Relaxed structures from a DFT study of interstitial H near the interface of ZrO2/SiO2 on Si(001)

They can include metastable forms and reference structures, such as a clean host or a free molecule. Learned potentials proposed many of the starting structures, and made any amorphous part.

A periodic cell (H5O130Si122Zr33, charge -1), relaxed in r2SCAN:
290
Lattice="10.8885 0 0 0 10.8885 0 1.0815 -0.3679 38.1182" pbc="T T T"
O 2.898 2.731 0.174
O 8.359 8.115 0.239
Si 4.067 3.868 0.296
Si 9.493 9.28 0.283
Si 1.628 1.739 0.427
Si 2.034 7.045 0.381
Si 4.144 9.38 0.418
Si 7.235 6.977 0.519
Si 7.548 1.807 0.57
Si 9.228 3.583 0.613
Si 0.285 8.157 1.548
Si 2.87 0.052 1.61
Si 8.522 0.032 1.726
Si 5.718 2.794 1.657
Si 3.067 5.469 1.732
Si 8.354 5.386 1.805
Si 5.673 8.203 1.761
Si 0.144 2.769 1.869
Si 4.321 1.377 2.971
Si 9.835 6.796 3
Si 1.581 9.532 3.001
Si 1.61 4.158 3.081
Si 4.388 6.804 3.138
Si 7.081 9.578 3.057
Si 9.831 1.296 3.204
Si 6.977 4.105 3.166
Si 5.679 0.032 4.388
Si 2.983 2.735 4.378
Si 8.4 2.708 4.446
Si 0.266 5.492 4.445
Si 2.962 8.191 4.391
Si 8.457 8.167 4.371
Si 5.698 5.467 4.539
Si 0.31 10.836 4.496
Si 1.665 1.367 5.79
Si 7.037 1.362 5.784
Si 4.31 4.074 5.804
Si 9.79 4.088 5.777
Si 1.625 6.842 5.785
Si 7.116 6.833 5.807
Si 4.341 9.541 5.765
Si 9.794 9.493 5.798
Si 8.422 -0.005 7.11
Si 0.274 2.724 7.13
Si 5.697 2.724 7.143
Si 2.971 5.468 7.133
Si 5.722 8.188 7.137
Si 3.011 0.013 7.163
Si 8.454 5.445 7.165
Si 0.267 8.154 7.167
Si 4.38 1.369 8.527
Si 9.783 1.351 8.474
Si 1.627 4.107 8.487
Si 7.067 4.073 8.5
Si 4.359 6.802 8.49
Si 9.811 6.797 8.539
Si 1.638 9.516 8.503
Si 7.092 9.544 8.498
Si 11.127 -0.03 9.827
Si 3.022 2.779 9.831
Si 5.759 0.009 9.872
Si 8.417 2.694 9.852
Si 0.282 5.431 9.885
Si 5.717 5.44 9.857
Si 3.021 8.167 9.864
Si 8.437 8.177 9.866
Si 1.64 1.366 11.067
Si 9.764 4.065 11.193
Si 1.661 6.8 11.225
Si 7.061 6.819 11.206
Si 4.428 9.515 11.212
Si 7.098 1.341 11.285
Si 4.386 4.098 11.265
Si 9.782 9.521 11.261
Si 3.043 0.076 12.404
Si 11.147 2.634 12.434
Si 8.421 5.469 12.54
Si 5.745 2.72 12.642
Si 3.047 5.499 12.618
Si 5.759 8.156 12.649
Si 11.187 8.158 12.577
Si 8.406 -0.062 12.689
Si 1.626 4.006 13.718
Si 1.752 9.585 13.744
Si 4.363 1.301 13.932
Si 9.864 1.295 13.916
Si 9.815 6.79 13.925
Si 7.085 4.141 13.968
Si 4.338 6.89 14.081
Si 7.1 9.454 14.16
Si 2.701 2.476 15.094
Si 8.79 2.984 15.096
Si 11.033 5.159 15.058
Si 0.624 0.139 15.169
Si 3.391 8.784 15.215
Si 5.204 10.397 15.229
Si 5.929 5.717 15.35
Si 8.327 7.801 15.469
O 1.635 1.346 15.601
O 9.935 4.046 15.623
O 7.129 6.738 15.778
H 0.963 5.784 16.118
O 8.108 2.258 16.375
O 3.126 3.239 16.458
H 5.463 -0.062 16.632
O 11.271 10.191 16.558
O 2.652 8.725 16.696
O 5.236 5.285 16.754
O 9.032 8.03 16.934
Si 1.376 9.319 17.534
O 10.102 5.761 17.808
Si 7.877 2.614 17.93
Si 2.622 3.3 18.003
O 6.493 3.439 18.07
O 1.097 3.892 18.068
Si 9.957 7.349 18.105
O 0.517 8.065 18.07
Si 5.36 4.586 18.208
O 9.24 3.351 18.452
O 7.562 1.22 18.649
O 2.626 1.831 18.641
Si 10.511 4.391 18.595
O 3.856 4.146 18.67
O 1.921 10.211 18.758
O 5.964 5.568 19.341
Si 1.97 0.712 19.608
O 9.323 7.478 19.581
O 11.326 1.18 19.926
Si 7.393 0.594 20.132
O 6.479 10.149 20.072
O 10.659 4.719 20.155
O 8.923 0.384 20.599
Si 6.253 5.355 20.923
O 2.798 0.589 20.971
H 6.746 1.596 21.026
Si 10.274 1.044 21.136
Si 9.426 7.849 21.158
O 7.779 4.962 21.365
O 10.405 9.039 21.442
O 5.264 4.173 21.491
O 5.971 6.73 21.691
O 7.913 8.092 21.66
Zr 6.115 9.073 21.696
O 3.278 5.852 21.752
O 9.968 2.472 21.904
Zr 9.781 4.517 21.881
O 4.127 8.447 22.131
O 1.563 7.756 22.213
O 2.875 3.198 22.256
Si 3.891 4.444 22.297
O 9.702 6.63 22.264
O 10.886 0.31 22.439
Si 3.045 7.286 22.47
O 7.383 10.269 22.728
O 4.935 -0.211 22.79
Zr 3.185 1.072 22.875
O 11.317 4.771 23.194
Zr 7.589 6.585 23.21
Zr 11.478 9.252 23.16
O 2.393 10.046 23.472
Zr 6.555 0.746 23.817
O 1.527 1.854 23.809
O 4.899 2.114 23.851
O 3.829 4.694 23.942
O 8.297 2.055 24.005
O 8.847 4.839 23.962
O 6.437 5.066 23.951
Zr 10.366 1.579 24.061
O 5.903 7.723 24.094
O 3.292 7.262 24.16
Zr 1.865 3.835 24.267
Zr 4.272 9.287 24.259
Zr 10.381 6.055 24.75
O 8.638 7.42 24.784
O 11.397 7.873 24.753
O 10.564 -0.218 24.878
Zr 7.468 3.643 25.111
Zr 5.035 6.066 25.075
O 3.578 0.412 25.241
O 5.989 10.176 25.166
O 10.932 3.124 25.369
O 1.326 5.508 25.545
O 6.618 1.664 25.798
Zr 4.534 2.266 25.898
O 2.674 3.053 26.034
O 5.575 4.079 26.075
Zr 2.06 7.343 26.126
O 3.622 8.793 26.178
O 6.631 6.341 26.471
O 3.713 6.076 26.636
O 8.503 9.799 26.595
O 9.74 6.056 26.66
Zr 8.242 7.62 26.803
Zr 10.422 10.434 26.92
Zr 6.702 -0.211 27.003
O 7.967 3.789 27.04
O 1.208 9.166 27.019
Zr 2.958 10.521 27.041
O 1.379 0.823 27.061
O 9.844 1.497 27.171
Zr 0.874 2.771 27.248
O 4.684 0.873 27.534
O 6.464 8.799 27.756
Zr 6.45 4.927 27.998
O 9.923 8.022 28.099
O 1.778 6.864 28.195
O 10.352 3.976 28.343
O 7.249 1.127 28.446
O 2.201 3.786 28.47
Zr 8.845 2.538 28.558
O 4.854 3.636 28.561
Zr 3.287 5.502 28.61
O 7.987 6.21 28.663
Zr 9.92 5.941 28.836
O 5.154 6.374 29.019
O 2.74 9.671 29.03
Zr 11.667 8.575 29.13
O 10.544 10.383 29.063
Zr 5.559 1.898 29.385
O 11.719 1.921 29.563
O 7.242 3.507 29.58
Zr 5.762 8.29 29.579
O 5.364 10.461 29.838
O 3.679 1.505 30.082
O 10.96 7.033 30.287
Zr 2.307 2.986 30.374
O 9.2 1.912 30.487
O 2.839 5.141 30.538
O 7.373 8.192 30.608
Zr 3.55 10.34 30.689
Zr 10.84 0.53 30.781
O 9.505 4.677 30.947
O 4.393 8.463 31.113
O 0.932 9.418 31.069
O 5.809 2.524 31.448
Zr 7.885 3.282 31.581
O 1.91 0.914 31.824
O 1.022 3.717 31.872
Si 10.543 4.536 32.158
Si 7.669 8.447 32.17
O 3.486 3.42 32.266
O 7.047 4.99 32.283
Zr 11.129 7.933 32.325
O 9.829 0.099 32.495
O 2.379 7.254 32.471
O 9.134 7.92 32.481
O 7.391 10.001 32.513
Zr 2.484 5.22 32.642
Si 4.802 2.631 32.719
O 11.189 5.864 32.804
O 7.777 1.754 32.864
O 3.176 9.878 32.917
O 6.478 7.634 33.013
Si 8.356 0.279 33.125
O 4.231 1.164 33.134
Si 2.72 0.519 33.189
O 4.712 5.969 33.199
Zr 4.048 7.999 33.184
O 9.757 3.629 33.297
Si 6.356 5.976 33.32
O 5.427 3.346 34.054
O 11.204 8.743 34.159
O 1.91 0.808 34.529
O 2.38 5.223 34.625
O 7.182 5.854 34.729
O 8.223 0.083 34.753
Si 9.978 3.465 34.938
O 3.378 7.637 35.055
O 11.499 2.907 35.304
O 8.79 2.53 35.484
O 9.635 4.933 35.52
O 9.247 7.492 35.472
Si 1.95 1.982 35.647
O 3.477 2.579 35.558
Si 5.104 2.828 35.573
Si 10.747 8.158 35.576
O 6.19 1.603 35.749
Si 8.482 6.079 35.682
Si 2.408 6.465 35.651
Si 7.801 1.267 35.761
O 11.798 6.997 35.986
O 5.444 3.839 36.818
O 10.805 9.254 36.813
O 1.877 1.282 37.116
O 2.861 5.879 37.109
O 7.863 6.012 37.19
O 8.159 0.787 37.26
H 5.879 9.577 37.326
H 10.812 3.653 37.416
O 4.15 7.868 38.071

A periodic cell (H5O130Si122Zr33, charge -1), relaxed in r2SCAN:
290
Lattice="10.8885 0 0 0 10.8885 0 1.0815 -0.3679 38.1182" pbc="T T T"
O 2.86 2.736 0.178
O 8.319 8.121 0.243
Si 4.038 3.864 0.298
Si 9.462 9.278 0.292
Si 1.594 1.74 0.432
Si 2.003 7.048 0.392
Si 4.106 9.389 0.439
Si 7.2 6.977 0.52
Si 7.513 1.804 0.584
Si 9.187 3.584 0.627
Si 2.828 0.057 1.63
Si 0.245 8.151 1.563
Si 8.484 0.028 1.739
Si 5.678 2.788 1.67
Si 3.032 5.466 1.739
Si 8.31 5.388 1.819
Si 5.634 8.2 1.769
Si 0.105 2.767 1.876
Si 4.275 1.382 2.993
Si 9.788 6.797 3.018
Si 1.534 9.533 3.018
Si 1.566 4.16 3.091
Si 7.036 9.578 3.07
Si 9.787 1.299 3.217
Si 6.93 4.106 3.181
Si 4.343 6.805 3.15
Si 5.63 0.03 4.406
Si 2.932 2.739 4.397
Si 2.914 8.191 4.407
Si 8.406 8.168 4.391
Si 8.351 2.708 4.464
Si 0.217 5.491 4.461
Si 0.26 10.837 4.514
Si 5.647 5.468 4.556
Si 1.609 1.371 5.81
Si 6.984 1.363 5.805
Si 4.254 4.08 5.826
Si 9.737 4.092 5.798
Si 1.571 6.846 5.805
Si 7.06 6.837 5.828
Si 4.287 9.542 5.786
Si 9.739 9.498 5.819
Si 8.365 -0.003 7.138
Si 2.952 0.015 7.183
Si 0.216 2.726 7.156
Si 5.64 2.728 7.164
Si 8.395 5.448 7.187
Si 2.911 5.471 7.159
Si 0.208 8.158 7.188
Si 5.662 8.189 7.162
Si 4.317 1.373 8.547
Si 9.717 1.361 8.504
Si 1.564 4.112 8.516
Si 7.003 4.079 8.526
Si 4.296 6.806 8.52
Si 1.571 9.526 8.527
Si 7.031 9.544 8.527
Si 9.749 6.803 8.562
Si 5.698 0.02 9.895
Si 11.057 -0.022 9.858
Si 8.349 2.705 9.887
Si 2.959 2.78 9.859
Si 5.65 5.439 9.89
Si 11.098 5.434 9.914
Si 2.95 8.174 9.887
Si 8.37 8.171 9.899
Si 1.564 1.383 11.099
Si 9.686 4.081 11.239
Si 1.585 6.807 11.248
Si 6.998 6.806 11.248
Si 4.361 9.527 11.224
Si 7.023 1.357 11.321
Si 4.322 4.092 11.302
Si 9.702 9.531 11.291
Si 2.978 0.09 12.418
Si 11.069 2.652 12.473
Si 2.969 5.495 12.634
Si 8.335 5.456 12.623
Si 11.099 8.16 12.599
Si 8.323 -0.047 12.723
Si 5.678 2.725 12.707
Si 5.69 8.165 12.655
Si 1.677 9.594 13.729
Si 1.537 4.036 13.763
Si 4.271 1.305 13.976
Si 9.781 1.313 13.952
Si 9.72 6.82 13.978
Si 7.013 4.116 14.092
Si 4.279 6.881 14.067
Si 6.991 9.474 14.184
Si 2.611 2.498 15.129
Si 10.943 5.195 15.111
Si 0.555 0.147 15.156
Si 8.742 2.959 15.234
Si 3.277 8.722 15.192
Si 5.074 10.375 15.269
Si 5.845 5.749 15.406
Si 8.223 7.859 15.512
O 1.548 1.357 15.615
O 9.86 4.081 15.697
O 7.05 6.769 15.834
H 0.848 5.843 16.174
O 3.018 3.258 16.499
O 11.206 10.172 16.526
O 8.209 2.183 16.561
O 2.449 8.502 16.612
H 5.346 -0.099 16.675
O 5.091 5.393 16.807
O 8.892 8.182 16.98
Si 1.318 9.298 17.486
O 6.446 3.504 17.893
O 9.939 5.972 17.937
Si 2.485 3.389 18.032
O 1.016 4.114 18.047
Si 7.859 2.716 18.058
Si 5.289 4.591 18.205
Si 9.775 7.559 18.212
O 11.241 8.248 18.245
O 9.186 3.542 18.533
O 2.14 10.221 18.518
O 2.29 1.947 18.69
O 3.798 4.122 18.7
Si 10.447 4.591 18.658
O 7.47 1.493 18.998
O 5.953 5.49 19.377
Si 1.945 0.608 19.517
O 9.063 7.814 19.665
O 11.27 0.597 19.942
O 6.415 10.07 19.893
O 8.97 -0.189 20.21
Si 7.469 0.405 20.186
O 10.719 4.925 20.192
O 2.96 0.522 20.769
Si 6.414 5.199 20.915
Si 10.326 0.03 21.166
O 7.888 4.644 21.238
Si 9.178 8.152 21.247
Zr 5.865 8.815 21.314
O 5.309 4.156 21.536
O 7.11 1.086 21.607
O 6.364 6.689 21.575
O 10.377 9.233 21.573
O 4.029 8.161 21.652
O 3.201 5.711 21.763
Zr 9.871 4.595 21.923
O 7.831 8.691 22.016
O 10.449 2.765 22.215
O 2.831 3.122 22.169
O 9.445 6.826 22.159
O 1.503 7.707 22.234
H 9.39 0.552 22.291
Si 3.886 4.331 22.258
O 0.711 0.247 22.351
Si 2.992 7.18 22.405
Zr 2.982 0.989 22.691
O 5.33 10.23 22.653
O 11.43 5.121 23.252
Zr 0.824 9.238 23.325
Zr 7.631 6.695 23.372
Zr 6.591 0.864 23.522
O 2.702 9.882 23.471
O 4.82 1.854 23.608
Zr 10.458 1.568 23.78
O 3.881 4.531 23.918
O 6.524 5.049 23.919
O 1.685 1.811 23.961
O 8.39 2.055 24.015
O 8.92 4.971 23.991
O 3.389 7.223 24.066
O 5.91 7.639 24.119
Zr 1.81 3.854 24.21
Zr 4.521 9.245 24.364
O 10.676 10.584 24.773
Zr 10.453 6.075 24.886
O 8.742 7.522 24.884
O 11.528 7.858 24.862
O 6.351 10.17 24.933
Zr 7.58 3.636 25.108
Zr 5.048 5.929 25.056
O 3.814 0.256 25.309
O 10.95 3.162 25.261
O 6.58 1.707 25.58
Zr 4.526 2.233 25.729
O 1.381 5.471 25.682
O 2.722 3.098 25.989
O 5.626 4.028 26.035
Zr 2.185 7.311 26.198
O 3.768 8.741 26.24
O 6.698 6.329 26.441
O 3.798 6.013 26.637
O 8.646 9.831 26.645
Zr 6.86 -0.148 26.834
O 9.74 6.034 26.753
Zr 10.579 10.505 26.832
Zr 8.299 7.646 26.889
O 1.52 0.857 27.011
O 8.015 3.769 27.041
O 1.319 9.182 27.038
O 9.965 1.535 27.138
Zr 3.07 10.505 27.106
Zr 0.93 2.821 27.159
O 4.741 1.008 27.496
O 6.5 8.911 27.687
Zr 6.512 4.949 27.99
O 1.917 6.904 28.23
O 9.976 7.97 28.169
O 7.304 1.178 28.311
O 10.409 3.981 28.337
O 2.24 3.775 28.459
Zr 8.933 2.527 28.559
O 4.906 3.75 28.617
Zr 3.384 5.471 28.653
O 7.996 6.233 28.707
Zr 9.936 5.917 28.912
O 5.207 6.451 29
O 10.62 10.383 29.005
Zr 11.713 8.568 29.139
O 2.814 9.696 29.08
Zr 5.604 1.922 29.316
Zr 5.794 8.369 29.53
O 11.713 1.919 29.571
O 7.302 3.49 29.558
O 5.428 10.545 29.828
O 3.716 1.543 30.04
O 11.045 6.996 30.304
Zr 2.309 2.976 30.36
O 9.199 1.871 30.482
O 2.861 5.128 30.546
O 7.399 8.25 30.564
Zr 3.636 10.405 30.718
Zr 10.86 0.501 30.76
O 9.537 4.666 30.943
O 4.479 8.525 31.116
O 0.906 9.408 31.07
O 5.833 2.524 31.424
Zr 7.898 3.256 31.573
O 1.941 0.902 31.799
O 1.041 3.711 31.882
Si 7.689 8.445 32.139
Si 10.564 4.529 32.17
O 3.499 3.405 32.261
O 7.071 4.97 32.272
Zr 11.147 7.919 32.33
O 2.41 7.244 32.446
O 9.15 7.897 32.435
O 9.852 0.099 32.493
O 7.417 9.988 32.524
Zr 2.507 5.204 32.647
Si 4.823 2.619 32.695
O 11.206 5.854 32.824
O 7.787 1.74 32.866
O 3.175 9.866 32.92
O 6.504 7.616 32.97
Si 8.381 0.27 33.128
O 4.25 1.137 33.083
Si 2.726 0.51 33.181
O 4.732 5.96 33.183
Zr 4.07 7.992 33.165
O 9.762 3.622 33.296
Si 6.377 5.966 33.298
O 5.432 3.324 34.043
O 11.198 8.744 34.159
O 1.912 0.814 34.512
O 2.403 5.224 34.627
O 7.189 5.852 34.716
O 8.247 0.079 34.758
Si 9.978 3.462 34.94
O 3.399 7.636 35.042
O 11.501 2.909 35.304
O 8.79 2.527 35.486
O 3.48 2.561 35.548
O 9.634 4.929 35.52
O 9.25 7.486 35.469
Si 1.949 1.979 35.642
Si 5.107 2.814 35.566
Si 2.424 6.472 35.648
Si 10.748 8.156 35.577
O 6.193 1.59 35.739
Si 8.48 6.076 35.68
Si 7.806 1.26 35.761
O 11.812 7.004 35.974
O 5.433 3.82 36.819
O 10.793 9.244 36.823
O 1.863 1.277 37.109
O 2.86 5.886 37.111
O 7.85 6.011 37.184
O 8.148 0.787 37.265
H 5.841 9.589 37.348
H 10.766 3.649 37.426
O 4.106 7.884 38.089

A periodic cell (H5O130Si122Zr33, charge -1), relaxed in r2SCAN:
290
Lattice="10.8885 0 0 0 10.8885 0 1.0815 -0.3679 38.1182" pbc="T T T"
O 2.858 2.729 0.189
O 8.314 8.116 0.248
Si 4.038 3.855 0.312
Si 9.462 9.268 0.298
Si 1.593 1.732 0.441
Si 1.997 7.033 0.397
Si 4.097 9.378 0.442
Si 7.199 6.968 0.526
Si 7.512 1.796 0.587
Si 9.182 3.576 0.632
Si 2.822 0.045 1.636
Si 0.24 8.137 1.569
Si 8.479 0.018 1.742
Si 5.675 2.774 1.677
Si 3.025 5.456 1.748
Si 8.304 5.378 1.826
Si 5.627 8.189 1.771
Si 0.099 2.757 1.881
Si 4.268 1.371 2.999
Si 9.78 6.787 3.025
Si 1.525 9.523 3.022
Si 1.556 4.151 3.098
Si 7.027 9.569 3.072
Si 9.777 1.291 3.222
Si 6.922 4.096 3.186
Si 4.335 6.799 3.156
Si 5.62 0.019 4.41
Si 2.921 2.728 4.401
Si 2.903 8.182 4.413
Si 8.395 8.159 4.395
Si 8.341 2.698 4.47
Si 0.206 5.48 4.468
Si 0.249 10.826 4.516
Si 5.636 5.458 4.559
Si 1.596 1.361 5.814
Si 6.97 1.354 5.81
Si 4.241 4.072 5.828
Si 9.723 4.082 5.804
Si 1.558 6.838 5.81
Si 7.047 6.827 5.83
Si 4.274 9.533 5.791
Si 9.726 9.49 5.821
Si 8.35 -0.015 7.141
Si 2.936 0.005 7.188
Si 5.623 2.719 7.167
Si 11.089 2.715 7.16
Si 8.378 5.438 7.191
Si 2.897 5.461 7.161
Si 11.08 8.149 7.191
Si 5.648 8.178 7.165
Si 9.7 1.35 8.507
Si 4.297 1.368 8.55
Si 1.546 4.104 8.517
Si 6.984 4.071 8.53
Si 4.28 6.795 8.523
Si 1.554 9.516 8.531
Si 7.015 9.533 8.529
Si 9.728 6.797 8.564
Si 5.678 0.012 9.89
Si 11.037 -0.035 9.862
Si 8.329 2.694 9.887
Si 2.936 2.773 9.864
Si 5.63 5.43 9.897
Si 11.076 5.427 9.911
Si 2.932 8.162 9.888
Si 8.348 8.16 9.907
Si 1.539 1.374 11.103
Si 9.663 4.075 11.232
Si 1.562 6.797 11.247
Si 4.342 9.521 11.218
Si 7 1.344 11.319
Si 4.297 4.085 11.308
Si 6.974 6.796 11.26
Si 9.681 9.521 11.297
Si 2.957 0.078 12.413
Si 11.037 2.648 12.471
Si 8.316 5.44 12.626
Si 2.935 5.486 12.639
Si 11.083 8.15 12.603
Si 8.298 -0.056 12.726
Si 5.652 2.709 12.702
Si 5.66 8.165 12.658
Si 1.652 9.597 13.732
Si 1.507 4.015 13.769
Si 4.246 1.29 13.972
Si 9.743 1.32 13.953
Si 9.712 6.801 13.978
Si 6.984 4.096 14.086
Si 4.228 6.897 14.062
Si 6.973 9.464 14.191
Si 0.514 0.155 15.143
Si 2.587 2.477 15.132
Si 10.913 5.166 15.124
Si 3.239 8.745 15.22
Si 8.696 2.941 15.263
Si 5.057 10.372 15.274
Si 5.807 5.749 15.351
Si 8.21 7.832 15.503
O 1.525 1.34 15.65
O 9.819 4.063 15.714
O 7.026 6.747 15.774
H 0.82 5.797 16.199
O 3.033 3.276 16.468
O 11.091 10.145 16.476
O 8.165 2.169 16.599
H 5.327 -0.088 16.676
O 2.413 8.588 16.652
O 5.056 5.427 16.756
O 8.85 8.083 16.993
Si 1.2 9.318 17.481
O 6.487 3.623 17.885
Si 2.574 3.374 18.026
O 9.984 5.9 17.998
Si 7.837 2.747 18.09
O 1.053 3.988 18.099
Si 5.297 4.683 18.172
Si 9.735 7.487 18.236
O 11.18 8.214 18.219
O 1.87 10.307 18.545
O 9.222 3.475 18.555
O 2.645 1.908 18.669
O 3.817 4.214 18.674
Si 10.491 4.507 18.69
O 7.362 1.599 19.092
O 5.924 5.629 19.321
Si 1.929 0.727 19.497
O 8.982 7.742 19.664
O 11.332 1.286 19.839
O 6.58 10.142 20.047
O 10.749 4.804 20.243
Si 7.5 0.573 20.33
O 9.091 0.225 20.381
Si 6.41 5.281 20.837
O 2.625 0.352 20.88
Si 10.313 1.032 21.054
O 7.862 4.626 21.062
Si 9.238 8.047 21.255
H 4.632 1.636 21.417
Zr 5.983 8.893 21.449
O 5.351 4.238 21.499
O 6.411 6.744 21.545
O 10.475 8.959 21.513
O 3.311 5.82 21.718
O 7.215 1.178 21.787
O 9.981 2.441 21.855
Zr 9.736 4.5 21.867
O 4.127 8.286 21.878
O 9.364 6.649 22.131
O 7.921 8.664 22.083
O 2.881 3.231 22.169
Si 3.946 4.423 22.236
O 1.553 7.674 22.262
O 10.922 0.287 22.364
Si 3.046 7.229 22.449
Zr 3.321 1.077 22.584
O 5.296 10.404 22.702
O 11.318 4.823 23.193
Zr 0.734 9.28 23.158
Zr 7.617 6.711 23.397
O 2.613 9.97 23.407
Zr 6.601 0.932 23.662
O 1.621 1.858 23.689
O 4.951 2.055 23.839
O 3.894 4.651 23.893
O 6.5 5.087 23.93
Zr 10.484 1.582 23.982
O 8.886 4.929 23.999
O 8.443 2.093 24.102
O 3.378 7.259 24.122
O 5.903 7.702 24.078
Zr 1.91 3.816 24.175
Zr 4.409 9.3 24.288
O 10.699 -0.214 24.841
Zr 10.473 6.067 24.793
O 11.488 7.894 24.767
O 8.755 7.516 24.868
O 6.305 10.194 24.985
Zr 7.56 3.681 25.145
Zr 5.05 6 25.068
O 3.79 0.297 25.295
O 11.032 3.112 25.325
O 1.41 5.51 25.537
O 6.664 1.712 25.729
Zr 4.585 2.247 25.889
O 2.74 3.048 25.967
O 5.633 4.074 26.062
Zr 2.151 7.337 26.126
O 3.759 8.744 26.203
O 6.721 6.335 26.443
O 3.776 6.033 26.633
O 8.649 9.805 26.643
O 9.815 6.041 26.689
Zr 6.851 -0.176 26.877
Zr 8.332 7.632 26.877
Zr 10.567 10.466 26.895
O 1.32 9.159 27.031
O 1.528 0.824 27.052
O 8.039 3.793 27.067
Zr 3.085 10.478 27.08
O 9.972 1.51 27.174
Zr 0.965 2.774 27.203
O 4.786 0.895 27.543
O 6.525 8.868 27.722
Zr 6.522 4.943 28.006
O 1.868 6.857 28.192
O 10.008 7.979 28.151
O 10.445 3.969 28.338
O 7.337 1.142 28.378
O 2.291 3.759 28.45
Zr 8.939 2.528 28.569
O 4.938 3.662 28.575
Zr 3.368 5.485 28.624
O 8.056 6.211 28.678
Zr 9.997 5.915 28.871
O 5.219 6.41 29.002
O 10.647 10.369 29.04
Zr 0.864 8.553 29.143
O 2.852 9.644 29.061
Zr 5.643 1.883 29.367
O 0.877 1.912 29.574
O 7.319 3.488 29.583
Zr 5.805 8.344 29.551
O 5.446 10.507 29.882
O 3.741 1.513 30.061
O 11.063 6.999 30.302
Zr 2.357 2.974 30.366
O 9.252 1.883 30.491
O 2.88 5.13 30.534
O 7.41 8.205 30.581
Zr 3.629 10.367 30.72
Zr 10.898 0.508 30.779
O 9.566 4.665 30.941
O 4.473 8.488 31.127
O 0.974 9.403 31.077
O 5.863 2.514 31.449
Zr 7.936 3.262 31.586
O 1.968 0.901 31.818
O 1.073 3.706 31.879
Si 7.713 8.431 32.148
Si 10.594 4.526 32.164
O 3.534 3.41 32.256
O 7.093 4.97 32.279
Zr 11.175 7.92 32.334
O 9.177 7.892 32.442
O 9.882 0.084 32.498
O 2.429 7.244 32.465
O 7.446 9.98 32.514
Zr 2.533 5.207 32.645
Si 4.849 2.621 32.714
O 11.235 5.852 32.817
O 7.825 1.733 32.864
O 3.213 9.867 32.934
O 6.527 7.614 32.993
Si 8.407 0.26 33.128
O 4.272 1.151 33.123
Si 2.758 0.51 33.198
O 4.751 5.957 33.187
Zr 4.094 7.989 33.183
O 9.789 3.622 33.293
Si 6.396 5.961 33.308
O 5.45 3.337 34.06
O 11.215 8.738 34.165
O 1.93 0.805 34.523
O 2.42 5.213 34.626
O 7.202 5.839 34.726
O 8.259 0.07 34.757
Si 9.997 3.456 34.938
O 3.415 7.622 35.055
O 11.517 2.903 35.306
O 8.807 2.519 35.478
O 9.65 4.922 35.522
O 9.262 7.477 35.473
Si 1.963 1.973 35.65
O 3.494 2.558 35.559
Si 5.12 2.813 35.577
Si 10.76 8.147 35.581
O 6.207 1.589 35.739
Si 8.495 6.066 35.687
Si 2.435 6.457 35.651
Si 7.82 1.256 35.758
O 11.822 6.991 35.974
O 5.442 3.812 36.836
O 10.801 9.231 36.829
O 1.868 1.271 37.115
O 2.862 5.868 37.117
O 7.862 5.997 37.188
O 8.159 0.783 37.262
H 5.829 9.579 37.35
H 10.761 3.64 37.43
O 4.096 7.873 38.094
